DFT results

| Formula | Symmetry | Functional | Remark | Result |
|---|---|---|---|---|
| TaNbP<sub>3</sub>O<sub>12</sub> | R3c | r2SCAN shifted to the HSE06 gap | - | calculated onset above band gap 0.19 eV; onset of direct absorption at 10 per μm 2.22 eV; direct absorption at 589 nm 4.9 per μm; efficiency of an ideal solar cell 0.5 μm thick by direct absorption 20.6 % |
| La2CuInS5 | Cmc21 | r2SCAN shifted to the HSE06 gap | - | calculated onset above band gap 0.49 eV; onset of direct absorption at 10 per μm 2.39 eV; direct absorption at 589 nm 6.3 per μm; efficiency of an ideal solar cell 0.5 μm thick by direct absorption 19.0 % |
| K2VAs2 | Ibam | r2SCAN+rVV10 shifted to the HSE06 gap | - | calculated onset above band gap 0.00 eV; onset of direct absorption at 10 per μm 0.87 eV; direct absorption at 589 nm 2.9 per μm; efficiency of an ideal solar cell 0.5 μm thick by direct absorption 25.8 % |
| IrGa<sub>2</sub>BiO<sub>8</sub> | Cmmm | r2SCAN shifted to the HSE06 gap | - | calculated onset above band gap 0.32 eV; onset of direct absorption at 10 per μm 2.27 eV; direct absorption at 589 nm 1.2 per μm; efficiency of an ideal solar cell 0.5 μm thick by direct absorption 20.2 % |
| TlCdO<sub>5</sub>As | C2/c | r2SCAN shifted to the HSE06 gap | - | calculated onset above band gap 0.84 eV; onset of direct absorption at 10 per μm 4.19 eV; direct absorption at 589 nm 0.00 per μm; efficiency of an ideal solar cell 0.5 μm thick by direct absorption 2.7 % |
| TlAgZnF6 | P-31c | r2SCAN shifted to the HSE06 gap | - | calculated onset above band gap 0.33 eV; onset of direct absorption at 10 per μm 3.52 eV; direct absorption at 589 nm 0.00 per μm; efficiency of an ideal solar cell 0.5 μm thick by direct absorption 9.3 % |
| URb<sub>2</sub>I<sub>5</sub>Cl | I4mm | r2SCAN+U shifted to the HSE06 gap | - | calculated onset above band gap 0.09 eV; onset of direct absorption at 10 per μm 4.35 eV; direct absorption at 589 nm 0.00 per μm; efficiency of an ideal solar cell 0.5 μm thick by direct absorption 6.8 % |
| Ce<sub>2</sub>TlK<sub>3</sub>S<sub>6</sub> | C2/m | r2SCAN+rVV10 shifted to the HSE06 gap | - | calculated onset above band gap 0.25 eV; onset of direct absorption at 10 per μm 2.15 eV; direct absorption at 589 nm 8.2 per μm; efficiency of an ideal solar cell 0.5 μm thick by direct absorption 26.2 % |
| Tl2GaBr3 | Immm | r2SCAN+rVV10 shifted to the HSE06 gap | - | calculated onset above band gap 0.11 eV; onset of direct absorption at 10 per μm 3.45 eV; direct absorption at 589 nm 0.00 per μm; efficiency of an ideal solar cell 0.5 μm thick by direct absorption 12.9 % |
| AgMnS<sub>2</sub>O<sub>8</sub> | C2/m | r2SCAN+U shifted to the HSE06 gap | - | calculated onset above band gap 0.05 eV; onset of direct absorption at 10 per μm 1.94 eV; direct absorption at 589 nm 27 per μm; efficiency of an ideal solar cell 0.5 μm thick by direct absorption 25.1 % |
| ordered Cs1.5RbK0.5As | No. 156 | r2SCAN+rVV10 shifted to the HSE06 gap | - | calculated onset above band gap 0.36 eV; onset of direct absorption at 10 per μm 1.51 eV; direct absorption at 589 nm 23 per μm; efficiency of an ideal solar cell 0.5 μm thick by direct absorption 10.4 % |
| VI<sub>3</sub> | C2/c | r2SCAN+U+rVV10 shifted to the HSE06 gap | - | calculated onset above band gap 0.20 eV; onset of direct absorption at 10 per μm 1.96 eV; direct absorption at 589 nm 7.0 per μm; efficiency of an ideal solar cell 0.5 μm thick by direct absorption 23.5 % |
| IrBiSr<sub>2</sub>O<sub>6</sub> | R-3 | r2SCAN shifted to the HSE06 gap | - | calculated onset above band gap 0.09 eV; onset of direct absorption at 10 per μm 1.36 eV; direct absorption at 589 nm 47 per μm; efficiency of an ideal solar cell 0.5 μm thick by direct absorption 30.8 % |
| Fe<sub>8</sub>O<sub>9</sub> | P-1 | r2SCAN+U shifted to the HSE06 gap | - | calculated onset above band gap 0.10 eV; onset of direct absorption at 10 per μm 2.10 eV; direct absorption at 589 nm 11 per μm; efficiency of an ideal solar cell 0.5 μm thick by direct absorption 21.3 % |
| InSr<sub>11</sub>P<sub>9</sub> | Iba2 | r2SCAN+rVV10 shifted to the HSE06 gap | - | calculated onset above band gap 0.11 eV; onset of direct absorption at 10 per μm 2.34 eV; direct absorption at 589 nm 0.50 per μm; efficiency of an ideal solar cell 0.5 μm thick by direct absorption 19.2 % |
| CuLaSrS<sub>3</sub> | Pnma | r2SCAN shifted to the HSE06 gap | - | calculated onset above band gap 0.26 eV; onset of direct absorption at 10 per μm 3.30 eV; direct absorption at 589 nm 0.14 per μm; efficiency of an ideal solar cell 0.5 μm thick by direct absorption 15.9 % |
| Hg2AsCl2 | C2/m | r2SCAN+rVV10 shifted to the HSE06 gap | - | calculated onset above band gap 0.62 eV; onset of direct absorption at 10 per μm 3.18 eV; direct absorption at 589 nm 0.00 per μm; efficiency of an ideal solar cell 0.5 μm thick by direct absorption 5.3 % |
| LiPbNpO5 | C2/c | r2SCAN shifted to the HSE06 gap with spin–orbit coupling | - | calculated onset above band gap 0.05 eV; onset of direct absorption at 10 per μm 3.52 eV; direct absorption at 589 nm 0.00 per μm; efficiency of an ideal solar cell 0.5 μm thick by direct absorption 8.2 % |
| SnBa<sub>3</sub>Te<sub>4</sub> | P4/mmm | r2SCAN+rVV10 shifted to the HSE06 gap | - | calculated onset above band gap 0.01 eV; onset of direct absorption at 10 per μm 1.70 eV; direct absorption at 589 nm 38 per μm; efficiency of an ideal solar cell 0.5 μm thick by direct absorption 32.3 % |
| MoBr<sub>2</sub>Cl<sub>2</sub> | C2/m | r2SCAN+U+rVV10 shifted to the HSE06 gap | - | calculated onset above band gap 0.19 eV; onset of direct absorption at 10 per μm 2.08 eV; efficiency of an ideal solar cell 0.5 μm thick by direct absorption 24.5 % |
| EuLiBS<sub>3</sub> | Pnma | r2SCAN shifted to the HSE06 gap | - | calculated onset above band gap 0.00 eV; onset of direct absorption at 10 per μm 2.37 eV; direct absorption at 589 nm 5.1 per μm; efficiency of an ideal solar cell 0.5 μm thick by direct absorption 21.0 % |
| LaCeSiCl2 | P3m1 | r2SCAN+rVV10 shifted to the HSE06 gap | - | calculated onset above band gap 0.19 eV; onset of direct absorption at 10 per μm 1.22 eV; direct absorption at 589 nm 27 per μm; efficiency of an ideal solar cell 0.5 μm thick by direct absorption 19.0 % |
| Gd3MoO7 | Pnma | r2SCAN+U shifted to the HSE06 gap | - | calculated onset above band gap 0.45 eV; onset of direct absorption at 10 per μm 3.84 eV; direct absorption at 589 nm 0.45 per μm; efficiency of an ideal solar cell 0.5 μm thick by direct absorption 12.8 % |
| TmTb<sub>3</sub>K<sub>4</sub>Se<sub>8</sub> | R-3m | r2SCAN+rVV10 shifted to the HSE06 gap | 4f levels left out | calculated onset above band gap 0.78 eV; onset of direct absorption at 10 per μm 3.58 eV; direct absorption at 589 nm 0.00 per μm; efficiency of an ideal solar cell 0.5 μm thick by direct absorption 1.4 % |